Simulation summary

tetragonal La$_2$O$_5$Pd$_2$ (space group P4$_2$/m), carriers: holes | HSE06 with spin-orbit coupling where it matters, at 300 K | HSE06 density-of-states hole mass m$_{dh}$ 7.07 m₀
(001) tetragonal AlW$_2$ surface (space group I4/mmm) | DFT (r2SCAN) | surface energy per unit area 2.39 J/m²